Computed values

* Br1 In5 S5 (Pmn21, orthorhombic), 300 K: r²SCAN median heat-carrier speed in the most thermally conductive direction 1.0 km/s, median heat-carrier lifetime in the most thermally conductive direction 2.0 ps
* Ba4AgCuO6 (Cmcm), at 300 K: r²SCAN upper cut-off frequency enclosing 50% of the integrated spectral thermal conductivity κ(ω) 43 cm-1, upper cut-off frequency enclosing 90% of the integrated spectral thermal conductivity κ(ω) 124 cm-1